First-principles data

MPB, on r2SCAN with the gap of HSE06 predicts that orthorhombic CaTi2SnO6 (space group Amm2, #38) has a shortest wavelength at which a waveguide's dispersion is anomalous of 682 nm. MPB, on r2SCAN with the gap of HSE06 gives alpha-Bi2O3 (space group P21/c, #14) a shortest wavelength at which a waveguide's dispersion is anomalous of 675 nm. MPB, on r2SCAN+rVV10 with the gap of HSE06 gives monoclinic YSb3Se6 (space group P21/m, #11) (remark: the shortest wavelength that was tried) a shortest wavelength at which a waveguide's dispersion is anomalous of 1125 nm. MPB, on r2SCAN with the gap of HSE06 gives orthorhombic HgO2 (space group Pbca, #61) a shortest wavelength at which a waveguide's dispersion is anomalous of 896 nm.